Calculated properties

## a free-standing (100) film of 6 cation layers cut from polar orthorhombic (Pca21) Hf0.5Zr0.5O2, polar axis c, Hf and Zr in alternate planes, with 2 NH3 taken up on each face per 26 Å² cell
LDA on r²SCAN+rVV10 geometries results
remark: not checked against measurements; the bare film is only metastable
[E(slab + n NH3) − E(bare slab) − n E(NH3)]/n: -1.268 eV

## In-Ga-Zn oxide (amorphous, 2:1:3 metal atomic ratio), 19 O atoms (those within 4 Å of the defect) at an O vacancy with one H 3.6 Å away (charge -1; as H on metal; the missing O was bonded to 1 In, 2 Ga and 1 Zn; the metals nearest to the vacant site are Ga at 1.3 Å, In at 1.7 Å, Zn at 2.7 Å, Ga at 3.1 Å and Zn at 3.3 Å)
r²SCAN results
remark: not checked against measurements; a learned potential made the glass; metals trap two of the electrons, and in HSE06 such forms are almost never as stable as charge +1; without the cell's charged background, about 0.2 eV higher per unit of positive charge
site-averaged initial-state O 1s CLBE shift relative to the same sites without the defect: -0.15 eV

## amorphous ternary oxide containing gallium and zinc in a mole ratio of 1 to 5, O atom (bonded to 2 Ga and 1 Zn; 3.02 Å from the defect) at an O vacancy holding one H (charge +1; as H on metal; the missing O was bonded to 1 Ga and 2 Zn; nearest metals Ga at 1.7 Å, Zn at 1.9 Å, Zn at 2.1 Å, Ga at 3.2 Å and Zn at 3.2 Å)
r²SCAN results
remark: such values missed their lab check; a learned potential made the glass
¹⁷O C_Q: 4.42 MHz
EFG tensor asymmetry: 0.84

## otherwise clean InN(11-20) surface, reaction H2(g) + CH3* → H* + CH4(g) (exchange with a surface group; the molecule's H atom bonds to the surface group's C atom, and the rest of the molecule stays on the surface) at a surface In atom, with an H-terminated N neighbour, 1.40 nm² supercell
rev-vdW-DF2//r²SCAN+rVV10 results
remark: not checked against measurements
precursor-state adsorption energy before reaction (negative = bound): -0.08 eV
reaction energy from separated reactants to separated products: 0.06 eV
reaction energy from separated reactants to adsorbed products, before desorption: -0.18 eV
energy cost of desorbing the gaseous product from the surface: 0.24 eV

## originally adsorbate-free Si(100) with buckled dimer rows in p(2×2) order, with 6.8 HBr nm⁻² added by adsorption, removal of one surface atom as SiBr2(g), cell area 1.18 nm²
RPBE//r²SCAN+rVV10 results
remark: not checked against measurements; a rebuilt layer, which a real surface needn't reach; an upper bound
energy of removal at the most favourable site found, using surface ligands where any are needed: 0.76 eV

## vacancy-compensated Sc-doped Zn0.67Mg0.33O in the layered hexagonal phase, kept flat, with 4.17% Sc and 2.08% vacancies per cation site, fully relaxed Zn29Mg16Sc2O48 supercell, one special quasi-random structure
PBEsol results
remark: not checked against measurements
cell parameter a: 3.456 angstrom
lattice parameter c: 4.354 angstrom

## Al vacancy near the pseudomorphic Al0.25Ga0.75N/GaN(0001) interface, distance 1.6 Å into the Al0.25Ga0.75N from interface 1, Ga-face GaN(0001) against Al0.25Ga0.75N, site coordinated by 4 N
r²SCAN results
remark: one site in one model; the defect moves or rebonds away from this site; a broken-symmetry spin state; the same calculation in HSE06 missed its lab check
effective correlation energy U_eff at charge state +2: -0.40 eV
effective correlation energy U_eff at charge state +1: 0.06 eV

## reaction Ir(cod)(Cp)* → Ir(Cp)* + cod* on Ir(211) precovered with 7.7 O per nm², 1.82 nm² cell, cod: 1,5-cyclooctadiene
r²SCAN+rVV10//rev-vdW-DF2 results
remark: the same calculation in rev-vdW-DF2 missed its lab check on clean surfaces' barriers; any barrier to entering the layer is left out
ETS − E(gas-phase reactant): -0.71 eV

## amorphous SiO2 surface at a coverage of 4.1 F atoms per nm², C atom (bonded to 2 H and 2 C; one of 2 alike) of intact adsorbed BuNH2, 0.69 nm⁻² coverage
r²SCAN on r²SCAN+rVV10 geometries results
remark: one small patch, and a learned potential made the glass; the surface is metastable, as it has a lower form
ground-state partial charge on C from Bader analysis: 0.03 e
q_Bader(C) with the core hole (hole charge included): -1.08 e
Bader electrons gained by the adsorbate upon core-hole creation (overestimates the charge transfer): 0.06
highest minus lowest initial-state C 1s core-level shift (CLS) among like atoms: 0.33 eV

## amorphous ternary oxide containing gallium and zinc in a mole ratio of 5 to 1, Ga atom (with a share of the trapped electrons; neighbours O at 1.84, 1.84 and 1.87 Å; nearest metal Ga at 2.40 Å; 1.68 Å from the defect) at an O vacancy (charge 0; the missing O was bonded to 2 Ga and 1 Zn; nearest metals Ga at 1.6 Å, Ga at 1.7 Å, Zn at 2.6 Å, Ga at 3.0 Å and Ga at 3.3 Å)
LAK on r²SCAN geometries results
remark: such values missed their lab check; a learned potential made the glass
⁷¹Ga NMR quadrupolar coupling parameter C_Q: -13.6 MHz
EFG tensor asymmetry: 0.36

## SiO2 on 3C-SiC(001), O atom (bonded to 1 H at 0.96 Å and 1 Si at 1.61 Å with an angle of 120°; 3.5 Å into the amorphous SiO2 from the interface) in a stack
r²SCAN ΔSCF on HSE06 geometries results
remark: atoms' shifts narrowly missed their lab check; one small model of the interface
O 1s binding energy shift relative to the average inside the amorphous SiO2: 0.22 eV

## amorphous ternary oxide containing indium and gallium in a mole ratio of 1 to 2, O atom (bonded to 3 Ga at 1.86 to 1.97 Å), sample 3, generated by quenching, no defect introduced
r²SCAN results
remark: such values missed their lab check; a learned potential made the glass
¹⁷O C_Q: 6.13 MHz
EFG tensor asymmetry: 0.26

## initially bare Mo(100), after adsorbing 10.1 H per nm², reaction H(g) → H(surface), 0.79 nm² cell
RPBE//r²SCAN+rVV10 results
remark: r2SCAN+rVV10 missed its lab check; r2SCAN+rVV10's magnetism here may be an artefact
mean reaction energy between zero coverage and this coverage: -2.78 eV

## wurtzite gallium(III) nitride (P6_3mc), complex of F at the N position and Mn at the Ga position, charge -1, spin 5/2, about C1 symmetry, nucleus: Ga with 4 N at 1.91 to 1.96 Å, 3.19 Å from the atom with the most spin
DD-PBE0 on HSE06 geometries results
remark: the isotropic part lacks core polarization
Fermi contact term for ⁶⁹Ga: 10.2 MHz
⁶⁹Ga anisotropic hyperfine parameter b (A∥ = a + 2b): 0.70 MHz

## Ga DB backed by three As atoms near the GaAs(110)/HfO2 interface, 1.0 Å into the GaAs from interface 1, the upper (110) face of GaAs against HfO2, total charge +1, reaction: Ga-H + H on an anion → bare Ga + H2
HISS + transition-state theory with a kT/h prefactor results
remark: one path at one site in one model; the reactants have a lower arrangement; not checked against measurements
log10 of the forward rate constant (s⁻¹) from the ZPE-corrected barrier at 125 °C: 6.5
log10 of the forward rate constant (s⁻¹) from the ZPE-corrected barrier at 400 °C: 9.4

## amorphous ternary oxide containing indium and gallium in a mole ratio of 1 to 5, O atom (neighbours Ga at 1.89 Å (which has 4 O), Ga at 1.89 Å (4 O), Ga at 1.91 Å (5 O)), sample 1, generated by quenching, no defect introduced, smeared by 1 eV, energy axis anchored to the peak position measured for ZnO
r²SCAN with a full core hole results
remark: such values missed their lab check; a learned potential made the glass
X-ray absorption onset E_onset at the O K edge (0.25 Mb criterion): 533.02 eV
absorption-weighted mean photon energy ⟨E⟩ at the O K edge from 528 to 548 eV: 538.90 eV
1st peak energy in O K-XANES (of 4 peaks): 534.5 eV
O K-edge NEXAFS peak energy (2nd peak out of 4): 536.7 eV
O K-edge absorption peak energy (3rd of 4 peaks): 538.8 eV
O K-edge XANES peak energy (peak 4 of 4): 544.9 eV

## reconstructed SrO-terminated tetragonal SrTiO3(001) after hydroxylation, with bridging OH on two Sr and lattice OH, in which 5.0 OH per nm² have been replaced by F, reaction OH(surface) + HF(g) → F(surface) + H2O(g), cell area 1.21 nm²
(RPA+rSE)@PBEsol//r²SCAN+rVV10 results
remark: not checked against measurements; rSE may overbind here
mean reaction energy between zero coverage and this coverage: -0.68 eV

## CNH2(ads) → NH2(ads) + C(ads) on HfSi(210) with Si termination, indexed with axes b < c < a
harmonic transition-state theory on optB88-vdW//rev-vdW-DF2 results
remark: the same calculation in rev-vdW-DF2 missed its lab check on barriers; the surface itself rearranges
log10 of the reverse rate constant in s⁻¹ at 300 °C, per site at unit coverages: 1.4

## In_Mg-doped MgZnO2 (Pmc2_1, 3.12% of Mg sites, 6.6×10^20 cm^-3), ordered alloy phase, periodic dopants in the neutral charge state, undoped r2SCAN lattice vectors, spin-orbit effects omitted
r²SCAN results
remark: the same calculation in HSE06 missed its lab check
height of the Fermi level above the valence band top: 3.171 eV
blue shift of the absorption edge: 0.520 eV
optical effective mass of the conduction electrons: 0.470 mₑ
ωp (unscreened): 1.39 eV

## cyclo[CH2CH2CH2CHCH2CH2CHCH]* → cod* + H* on Rh(100), cod: 1,5-cyclooctadiene
harmonic transition-state theory on r²SCAN+rVV10//rev-vdW-DF2 results
remark: the same calculation in rev-vdW-DF2 missed its lab check on barriers
log10 kf(200 °C) in s⁻¹: 9.2
log10 kf(300 °C) in s⁻¹: 10.0
log10 kf(400 °C) in s⁻¹: 10.5
log10 of the reverse rate constant in s⁻¹ at 300 °C, per site at unit coverages: 5.8

## amorphous ternary oxide containing indium and zinc in a mole ratio of 2 to 1, O atom (bonded to 2 In and 2 Zn; 2.58 Å from the defect) at an O vacancy holding one H (charge -1; as H on metal; the missing O was bonded to 4 In; nearest metals In at 2.0 Å, In at 2.2 Å, In at 2.3 Å, In at 2.6 Å and Zn at 3.5 Å)
HSE06 on r²SCAN geometries results
remark: such values missed their lab check; a learned potential made the glass; it may ionize in a larger cell; metals trap two of the electrons, and in HSE06 such forms are almost never as stable as charge +1
¹⁷O C_Q: 3.31 MHz

## gaseous Ge(SiCl3)Cl3, name: trichloro(trichlorosilyl)germane
binary-encounter-Bethe (BEB) theory on G0W0 levels//ωB97X-D3(BJ) results
remark: not checked against measurements
total ionisation cross section σ_ion for 100 eV electrons: 24.1 Å²
total ionisation cross section σ_ion for 200 eV electrons: 18.4 Å²
total ionisation cross section σ_ion for 500 eV electrons: 10.5 Å²
total ionisation cross section σ_ion for 1000 eV electrons: 6.24 Å²

## 2H-aluminium nitride, Cr at the Al position, charge -2, spin 5/2, about C3v symmetry, nucleus: Al with 4 N at 1.82 to 1.92 Å, 3.0 Å from the atom with the most spin, mean of 3 alike
DD-PBE0 on HSE06 geometries results
remark: the isotropic part lacks core polarization
isotropic ²⁷Al HFCC: 1.76 MHz
²⁷Al anisotropic hyperfine constant b (A∥ = a + 2b): 0.54 MHz

## reaction Ni(acac)2* + H* → Ni(acac)* + Hacac* on Al/Ni-terminated NiAl(110) precovered with 11.0 H per nm², 1.64 nm² cell, Hacac: acetylacetone (enol), acac: acetylacetonate
harmonic transition-state theory on r²SCAN+rVV10//rev-vdW-DF2 results
remark: the same calculation in rev-vdW-DF2 missed its lab check on clean surfaces' barriers; a lower path, on which other bonds change too, may exist; only an estimate, as no saddle converged; may be too fast, as any rise to the separated fragments isn't counted
log10 of the forward rate constant in s⁻¹ at 200 °C, per site at unit coverages: 1.8
log10 of the forward rate constant in s⁻¹ at 300 °C, per site at unit coverages: 4.0
log10 of the forward rate constant in s⁻¹ at 400 °C, per site at unit coverages: 5.5